First-principles data

We ran r2SCAN+rVV10 on the reaction O-H* + AlMe2Cl → O-AlMeCl* + CH4 (first ligand exchange) on amorphous HfO2 surface with 6.7 OH groups per square nanometer (lateral cell size 1.19 nm²) (remark: one patch of a glass that a learned potential made; other bonds change too; charges from the smooth valence density) and found that its QTAIM charge on the reacting H atom at the transition state is 0.42 e, its QTAIM charge on the reacting Al atom at the transition state is 2.37 e and its QTAIM charge on the reacting C atom at the transition state is -0.61 e.